Computed values

compound, system, theory, charge on the Ga atom from Hirshfeld population analysis (HPA) [e], Hirshfeld atomic charge of each Cl [e], "Hirshfeld fragment charge, hmds [e]", Hirshfeld atomic spin population of gallium, per-atom Cl Hirshfeld spin population, Hirshfeld spin population on the bis(trimethylsilyl)amido ligand
gaseous GaCl2(hmds)⁺, "doublet, cation of: (bis(trimethylsilyl)amido)dichlorogallium", ωB97X-D3(BJ), 0.56, -0.12, 0.67, 0.03, 0.01, 0.95